Computed values

| Compound | Space group | Method | Result |
|---|---|---|---|
| ScHf$_{3}$C$_{2}$Se$_{2}$ | P3m1 | r2SCAN meta-GGA | shear modulus 116 GPa; Young's modulus 280 GPa; Poisson ratio 0.20; density 9.92 g/cm³; hydrostatic bulk modulus 156 GPa; universal anisotropy index 0.01 |
| LiYSc$_{4}$S$_{8}$ | R3m | r2SCAN meta-GGA | volume 22.5 Å³/atom |
| MnRhTiTe$_{4}$ | P1 | r2SCAN meta-GGA | plasma frequency 1.59 eV; rms Fermi velocity 2.59 ×10⁵ m/s; resistivity times mean free path 53.5 ×10⁻¹⁶ Ω m²; lowest plasma frequency 1.17 eV; highest plasma frequency 1.86 eV; resistivity times mean free path along best axis 41.5 ×10⁻¹⁶ Ω m² |
| Cr5Rh6Sb | C2/m | r2SCAN meta-GGA | largest spin moment within a sphere 2.97 μB |
| LaPdZn$_{4}$ | Pmma | r2SCAN meta-GGA | unscreened plasma energy of free electrons 4.21 eV; least unscreened plasma energy over polarisations 3.60 eV; lowest plasmon 11.94 eV; plasmonic quality −ε1/ε2 at 633 nm 0.36; sunlight absorbed by an opaque piece 35 %; daylight through a 10 nm film 25 % |
| GdZnInSe3 | Cmcm | r²SCAN+rVV10 | mean Bader charge (Gd) 1.83 e; mean Bader charge (Zn) 0.69 e; mean Bader charge (In) 0.68 e; mean Bader charge (Se) -1.07 e |
| RbNa$_{2}$PuF$_{6}$ | R3 | r²SCAN+U | magnetisation 0.35 T |
| KCoMnCl6 | P1 | r²SCAN+U+rVV10 | mean spins with what they induce (Co) 3 μB; mean spins with what they induce (Mn) 4 μB |
| Sc$_{2}$ZrAl$_{5}$ | I4/mmm | r2SCAN meta-GGA | electrons per atom (filled shells, Sc 3d) 2.0; band centre from the Fermi level (filled shells, Sc 3d) -1.60 eV; electrons per atom (filled shells, Zr 4d) 3.5; band centre from the Fermi level (filled shells, Zr 4d) -2.38 eV; electrons per atom (filled shells, Al 3p) 2.2; band centre from the Fermi level (filled shells, Al 3p) -3.24 eV |
| SrZnIn$_{2}$ | Cmcm | r2SCAN meta-GGA | colour CIELAB (L*) 79; colour CIELAB (a*) -1; colour CIELAB (b*) 1; colour CIELAB (C*) 2 |
| Mg$_{2}$TiTa$_{2}$O$_{8}$ | C2/c | r²SCAN+U | electron density of states mass 8.1 m_e; effective density of conduction states at 300 K 5.8e+20 per cm³; distance to the next conduction band of its spin 0.02 eV; hole mass 15 m_e; hole density of states mass 16 m_e; effective density of valence states at 300 K 1.6e+21 per cm³ |
| BaLaCuSe$_{2}$S | Cmcm | r²SCAN+rVV10 | elastic constant (C44) 21.4 GPa; elastic constant (C55) 31.9 GPa; elastic constant (C66) 38.1 GPa |